First-principles data

We ran r2SCAN meta-GGA on RhVTi2 [P4/mmm] and found that its L* is 78, its color coordinate a* is 2, its b* is 7 and its colour coordinate C* (CIELAB) is 7.